Calculated properties

compound, system, theory, remark, result
amorphous In-Zn mixed oxide with a molar In-to-Zn ratio of 2:1, metal with a share of the trapped electrons at an O vacancy holding one H (charge -1; with two electrons trapped on metals), HSE06 on r2SCAN geometries, "such values missed their lab check, which had only other elements; a learned potential made the glass; most sites may ionize in a larger cell; some sites aren't minima in HSE06; some sites include a lasting rearrangement of the glass; most sites are probably less stable than at charge +1", size of the quadrupole coupling C_Q of ¹¹⁵In (mean over 32 sites where that is In) 254 MHz; size of the quadrupole coupling C_Q of ¹¹⁵In (lowest of 32 sites where that is In) 118 MHz; size of the quadrupole coupling C_Q of ¹¹⁵In (highest of 32 sites where that is In) 522 MHz; scatter (1σ) of the size of the quadrupole coupling C_Q of ¹¹⁵In (over 32 sites where that is In) 94 MHz; size of the quadrupole coupling C_Q of ¹¹⁵In (mean over the 5 sites where it's bonded to 3 O) 332 MHz; size of the quadrupole coupling C_Q of ¹¹⁵In (mean over the 8 sites where it's bonded to 3 O and 1 H) 245 MHz
amorphous indium gallium zinc oxide with an atomic ratio of In:Ga:Zn = 1:3:2, metal with a share of the trapped electrons at an O vacancy holding one H (charge -1; with two electrons trapped on metals), r²SCAN, "such values missed their lab check, which had only other elements; a learned potential made the glass; some sites may ionize in a larger cell; some sites include a lasting rearrangement of the glass; most sites are probably less stable than at charge +1", size of the quadrupole coupling C_Q of ¹¹⁵In (mean over 13 sites where that is In) 333 MHz; size of the quadrupole coupling C_Q of ¹¹⁵In (lowest of 13 sites where that is In) 158 MHz; size of the quadrupole coupling C_Q of ¹¹⁵In (highest of 13 sites where that is In) 522 MHz; scatter (1σ) of the size of the quadrupole coupling C_Q of ¹¹⁵In (over 13 sites where that is In) 106 MHz; size of the quadrupole coupling C_Q of ¹¹⁵In (mean over the 5 sites where it's bonded to 3 O) 387 MHz; size of the quadrupole coupling C_Q of ¹¹⁵In (mean over the 8 sites where it's bonded to 4 O) 300 MHz